Simulation summary

Within r²SCAN, the hydrogen interstitial in rhombohedral TiBaO₃ is found to have a Bader charge of the H atom (defect charge +1) of 0.53 e. interstitial H in a stack of orthorhombic Hf0.5Zr0.5O2 between TiN(111) electrodes (N = 6.3×10¹³ cm⁻², inside the electrode at 2.6 Å from interface 1) was studied in LAK (remark: one site in one model), where its Bader charge of the H atom equals -0.45 e. The hydrogen interstitial in β-SiC was studied in r²SCAN, where its Bader charge of the H atom (defect charge +1) equals 0.16 e and its Bader charge of the H atom (defect charge -1) equals -0.73 e. Within LAK, interstitial H in a stack of orthorhombic Hf0.5Zr0.5O2 between W(001) electrodes with 6.0 more O per nm² (N = 7.5×10¹³ cm⁻², inside the electrode at 3.1 Å from interface 2) (remark: one site in one model) is found to have a Bader charge of the H atom of -0.65 e. Within r2SCAN+rVV10, interstitial H in zinc-blende InAs [F-43m] is found to have a Bader charge of the H atom (defect charge +1) of -0.32 e. A hydrogen substitutional on oxygen in C-type Sc₂O₃ was studied in r²SCAN, where its Bader charge of the H atom (defect charge +1) equals -0.71 e, its Bader charge of the H atom (defect charge 0) equals -0.84 e and its Bader charge of the H atom (defect charge -1) equals -0.87 e. H_i in the W(110)-electrode/amorphous Al₂O₃/W(110)-electrode stack with 6.2 nm⁻² of excess O (N = 8.8×10¹³ cm⁻², inside the electrode at 3.8 Å from interface 1) was studied in GGA-PBEsol (remark: one site in one model), where its Bader charge of the H atom equals -0.52 e. Within r2SCAN+rVV10, the hydrogen interstitial in molybdenite (MoS₂) [No. 194] is found to have a Bader charge of the H atom (defect charge +1) of 0.16 e, a Bader charge of the H atom (defect charge 0) of 0.05 e and a Bader charge of the H atom (defect charge -1) of -0.13 e. Ti₃AlC(001)/m-HfO₂(001)/Ti₃AlC(001) stack with an interstitial H (N = 7.5×10¹³ cm⁻², inside the electrode at 4.1 Å from interface 1) was studied in HSE (remark: one site in one model; run without spin), where its Bader charge of the H atom equals -0.91 e. Within r²SCAN, the hydrogen interstitial in cubic TiSrO₃ is found to have a Bader charge of the H atom (defect charge +1) of 0.54 e. Within r²SCAN, a hydrogen substitutional on oxygen in ferroelectric orthorhombic HfO₂ (Wyckoff 4a site, coordinated by 4 Hf and 3 O, mean neighbour distance 2.33 Å) is found to have a Bader charge of the H atom (defect charge +1) of -0.64 e and a Bader charge of the H atom (defect charge -1) of -0.76 e. Within LAK, H_i in an m-HfO₂(010) stack with W(110) electrodes on both sides (N = 9.4×10¹³ cm⁻², inside the electrode at 3.8 Å from interface 1) (remark: one site in one model) is found to have a Bader charge of the H atom of -0.65 e. Within r²SCAN, H on Si's site in FeSi-type RuSi [P213] is found to have a Bader charge of the H atom (defect charge -2) of -0.16 e and a Bader charge of the H atom (defect charge -3) of -0.16 e.